Calculated properties

MgSeO3·2H2O (P21/c) / r2SCAN meta-GGA / phonon free energy at 50 K: 160 meV atom⁻¹ / phonon free energy at 100 K: 159 meV atom⁻¹ / phonon free energy at 200 K: 153 meV atom⁻¹ / phonon free energy at 298 K: 141 meV atom⁻¹ / phonon free energy at 600 K: 77 meV atom⁻¹ / phonon free energy at 1000 K: -53 meV atom⁻¹
ferrobustamite (Ca5FeSi6O18) / r2SCAN+U / phonon free energy at 50 K: 85 meV atom⁻¹ / phonon free energy at 100 K: 84 meV atom⁻¹ / phonon free energy at 200 K: 76 meV atom⁻¹ / phonon free energy at 298 K: 63 meV atom⁻¹ / phonon free energy at 600 K: -12 meV atom⁻¹ / phonon free energy at 1000 K: -164 meV atom⁻¹
Ba3Mn2ZrO9 (P63/mmc) / r2SCAN+U / phonon free energy at 50 K: 60 meV atom⁻¹ / phonon free energy at 100 K: 59 meV atom⁻¹ / phonon free energy at 200 K: 48 meV atom⁻¹ / phonon free energy at 298 K: 30 meV atom⁻¹ / phonon free energy at 600 K: -63 meV atom⁻¹ / phonon free energy at 1000 K: -242 meV atom⁻¹
Ti5S8 (C2/m) / r2SCAN meta-GGA / phonon free energy at 50 K: 45 meV atom⁻¹ / phonon free energy at 100 K: 43 meV atom⁻¹ / phonon free energy at 200 K: 32 meV atom⁻¹ / phonon free energy at 298 K: 11 meV atom⁻¹ / phonon free energy at 600 K: -94 meV atom⁻¹ / phonon free energy at 1000 K: -292 meV atom⁻¹